compound	symmetry	method	remark	mean electron mass [m_e]
Ra3SrSe4	Cmmm	DFT (LDA)	doubtful	0.41
SrCaZnTe3	Cmcm	hybrid DFT (HSE06)	-	0.34
Ca4Sc2Ga4O13	I-42m	AM05	-	0.48
CsRbTe	F-43m	DFT-PBEsol	-	0.31
Ca2SbI	R-3m	DFT (LDA)	-	0.34
Ag3In2GaO6	C2/m	DFT (r2SCAN)	-	0.32
Rb2SeBr4I2	C2/m	SCAN	doubtful	0.37
KBC	P-6m2	mBEEF	-	0.23
Rb3K2I5	Immm	DFT (r2SCAN)	-	0.35
KBaI3	Cmcm	r2SCAN+rVV10+SOC	-	0.72
Cs2PdO2	Cmc21	hybrid DFT (HSE06)	-	0.85
K3HF2	Immm	DFT-PBEsol	-	1.04
Pb4CdSnSe6	P-3m1	DFT (r2SCAN)	doubtful	0.15
Pb3ZnSTeSe2	Amm2	DFT (r2SCAN)	-	0.31
KNa2AsS4	I-42m	DFT (LDA)	-	0.64
Ca2BiNbO6	R-3	HLE17	-	0.73
As4S7	P-1	r2SCAN+D3(BJ)	-	0.38
ZnAsS3	C2/m	TASK	-	0.59
K2RbPS4	I-42m	DFT-PBEsol	-	0.81
ordered AgI0.25Cl0.75	Pm-3m	HLE16	-	0.34
hafnium germanate (HfGeO4)	I41/amd	DFT (r2SCAN)	-	0.47
strontium scandate (SrSc2O4)	Ama2	hybrid DFT (HSE06)	-	0.53
CrAlH6	R-3	HSE12s	-	0.72
LiYAuGa	F-43m	DFT (r2SCAN)	-	0.58